Simulation summary

r2SCAN+U gives the (01-1) surface of pyroxmangite (MnSiO3) (P-1) (ending in O (out of MnSiO4) over Mn, O, MnSiO3 (out of MnSiO4), O, MnSi, MnO2, 2 O, MnSi2O2, O, MnO3 and MnSi2) a μ_loc (topmost Mn atoms) of 4.02 μB.